Simulation summary

[AM05] HgMgS2 [R3m]: mean atomic volume = 24.7 Å³/atom
[r2SCAN] Ti2TaNbCo4Al4 [Cm], -1.5% biaxial strain in the (001) plane: mean atomic volume = 13.6 Å³/atom
[PBEsol] BaCa2Zn11 [No. 71]: mean atomic volume = 18.4 Å³/atom
[PET-MAD-S 1.6+D3(BJ) (machine-learned potential)] CdHg4Se5 [No. 82], -1.5% biaxial strain in the (001) plane: mean atomic volume = 28.9 Å³/atom